r²SCAN+SOC predicts that Ta3Ga in P4/mmm (remark: doubtful) has a mean carrier speed at the Fermi energy of 3.837 10⁵ m/s.
PBE0 gives VInF3 in Pm-3m a Hill-averaged shear modulus G_H of 28.88 GPa, an E_Hill of 76.64 GPa, a largest atomic spin magnetic moment of 2.450 Bohr magnetons and a VRH Poisson's ratio of 0.327.
PET-OMat-S+D3(BJ) (machine-learned potential) gives AlGa3PAs3 in P3m1 (biaxially strained by +2% in the (0001) plane, cell otherwise fixed) a min. optical phonon freq. at Γ (imag. as negative) of 48.82 cm-1.
HSE06 predicts that Ba4MgZn3Ge4 in I-42m has a min. optical phonon freq. at Γ (imag. as negative) of 63.68 cm-1.
r²SCAN gives Sc3Ru2Si (scandium ruthenium silicide) in P4/mmm (constrained to the Sc3Ru2Ga lattice) a ρ_ab (phonon-limited, 300 K) of 7.615 μΩ·cm, a phonon-limited resistivity along the c axis at 300 K of 21.42 μΩ·cm, an EPC constant λ of 0.222 and an electronic mean free path ℓ at 300 K of 16.25 nm.
GGA-PBEsol predicts that the Li-Sc-Au-Al compound LiScAuAl in F-43m (remark: without LO-TO splitting) has an ω_max(Γ) of 380 cm-1.
HSE06 gives Zr2VWCo2Si4 in C222 (remark: doubtful) a cell volume per atom of 15.2 Å³ per atom.
GLLB-SC predicts that ordered Sc0.75Al0.25N in Amm2 has a theoretical E_g of 4.55 eV.
r²SCAN predicts that MoCu2Al in P4/mmm has a cell volume per atom of 13.3 Å³ per atom.
r²SCAN gives Sr2SnS4 in Ama2 a formation energy from the elements of -1.65 eV per atom.
MACE-MPA-0 (machine-learned potential) predicts that the Mg-Sc-Pd compound Mg2ScPd in F-43m has a bulk elastic modulus of 63 GPa.
N12 gives B1 aluminium nitride a total energy per atom referenced to the wurtzite (B4) structure of 106.5 meV/atom.